DFT results

formula	symmetry	functional	result	measured
NaTaKr2F6	Fm-3m	r2SCAN+rVV10	ρ 4.58 g/cc; formation energy with respect to competing phases 52 meV per atom; cohesive energy (E<sub>coh</sub>) 4.24 eV atom⁻¹	-
HoCu3S3	R-3	r2SCAN+rVV10	ρ 6.30 g/cc; formation energy with respect to competing phases 1 meV per atom	HoCu3S3 (trigonal, P-3): density 6 g/cm³ (X-ray)
Mg<sub>2</sub>BeP<sub>2</sub>	P3m1, #156	DFT-r2SCAN	ρ 2.23 g/cc; formation energy with respect to competing phases 97 meV per atom; cohesive energy (E<sub>coh</sub>) 3.40 eV atom⁻¹	-
ZnSb<sub>2</sub>O<sub>3</sub>Cl<sub>2</sub>	Pnma, #62	optB86b-vdW	ρ 4.63 g/cc	-
Li<sub>4</sub>MoO<sub>5</sub>	I4, #79	r2SCAN+rVV10	ρ 3.88 g/cc; formation energy with respect to competing phases 21 meV per atom; cohesive energy (E<sub>coh</sub>) 4.97 eV atom⁻¹	-
Ba<sub>2</sub>CuIrN<sub>2</sub>	Pmmm, #47	DFT-r2SCAN	ρ 7.68 g/cc; cohesive energy (E<sub>coh</sub>) 4.64 eV atom⁻¹; electronic DOS g(E<sub>F</sub>) 0.30 per eV per atom	-
perovskite LiNiH<sub>3</sub>	-	DFT-r2SCAN	ρ 3.43 g/cc; formation energy with respect to competing phases -20 meV per atom; cohesive energy (E<sub>coh</sub>) 2.94 eV atom⁻¹; electronic DOS g(E<sub>F</sub>) 0.14 per eV per atom	-
YbCoSi<sub>3</sub>	I4mm, #107	DFT-r2SCAN	ρ 6.91 g/cc; formation energy with respect to competing phases -5 meV per atom; cohesive energy (E<sub>coh</sub>) 4.71 eV atom⁻¹; electronic DOS g(E<sub>F</sub>) 0.45 per eV per atom	-
KAlTe<sub>2</sub>	I4/mcm, #140	r2SCAN+rVV10	ρ 4.21 g/cc; formation energy with respect to competing phases -84 meV per atom; cohesive energy (E<sub>coh</sub>) 3.37 eV atom⁻¹	-
ScCoCuAl<sub>5</sub>	I4mm, #107	DFT-PBEsol	ρ 4.31 g/cc; electronic DOS g(E<sub>F</sub>) 0.42 per eV per atom	-
La<sub>2</sub>Ni<sub>2</sub>I	P-6m2, #187	r2SCAN+rVV10	ρ 6.77 g/cc; formation energy with respect to competing phases -61 meV per atom; cohesive energy (E<sub>coh</sub>) 4.71 eV atom⁻¹; electronic DOS g(E<sub>F</sub>) 0.87 per eV per atom	-
Li<sub>3</sub>Sn<sub>2</sub>Cl<sub>7</sub>	Cm, #8	DFT-PBEsol	ρ 3.33 g/cc	-
Pt2PbBi	P-6m2	DFT-r2SCAN	ρ 14.74 g/cc; formation energy with respect to competing phases 1 meV per atom; cohesive energy (E<sub>coh</sub>) 4.41 eV atom⁻¹; electronic DOS g(E<sub>F</sub>) 0.42 per eV per atom	-
LiAsF<sub>6</sub>	R-3, #148	DFT-r2SCAN	ρ 3.53 g/cc; formation energy with respect to competing phases -133 meV per atom; cohesive energy (E<sub>coh</sub>) 3.80 eV atom⁻¹	-
La<sub>4</sub>Ac<sub>2</sub>O<sub>6</sub>Te<sub>3</sub>	Immm, #71	DFT-r2SCAN	ρ 7.10 g/cc; formation energy with respect to competing phases 6 meV per atom; cohesive energy (E<sub>coh</sub>) 6.40 eV atom⁻¹	-
PdGeSe	P2<sub>1</sub>3, #198	r2SCAN+rVV10	ρ 7.72 g/cc; cohesive energy (E<sub>coh</sub>) 4.16 eV atom⁻¹	-
Ni3Zn5	P4/mmm	DFT-r2SCAN	ρ 8.64 g/cc; formation energy with respect to competing phases 29 meV per atom; cohesive energy (E<sub>coh</sub>) 2.87 eV atom⁻¹; electronic DOS g(E<sub>F</sub>) 0.38 per eV per atom	-
NaPbSbS<sub>3</sub>	Cm, #8	r2SCAN+rVV10	ρ 5.15 g/cc; formation energy with respect to competing phases 29 meV per atom; cohesive energy (E<sub>coh</sub>) 3.45 eV atom⁻¹	-
Li<sub>3</sub>(N<sub>3</sub>)Br<sub>2</sub>	C2/m, #12	DFT-r2SCAN	ρ 2.37 g/cc	-
Na<sub>2</sub>SiOTe<sub>2</sub>	P2<sub>1</sub>, #4	DFT-r2SCAN	ρ 3.62 g/cc; cohesive energy (E<sub>coh</sub>) 3.72 eV atom⁻¹	-
YBeSi	P6<sub>3</sub>/mmc, #194	DFT-PBE	ρ 4.00 g/cc; formation energy with respect to competing phases -70 meV per atom; cohesive energy (E<sub>coh</sub>) 4.83 eV atom⁻¹; electronic DOS g(E<sub>F</sub>) 0.44 per eV per atom	-
Hg<sub>3</sub>As<sub>2</sub>O<sub>6</sub>	P-31m, #162	DFT-r2SCAN	ρ 6.63 g/cc; cohesive energy (E<sub>coh</sub>) 3.12 eV atom⁻¹	-
TiPN<sub>3</sub>	Pmc2<sub>1</sub>, #26	DFT-r2SCAN	ρ 3.34 g/cc; cohesive energy (E<sub>coh</sub>) 5.49 eV atom⁻¹	-
ThRhBi	P6<sub>3</sub>mc, #186	r2SCAN+rVV10	ρ 12.13 g/cc; formation energy with respect to competing phases 124 meV per atom; cohesive energy (E<sub>coh</sub>) 5.74 eV atom⁻¹	-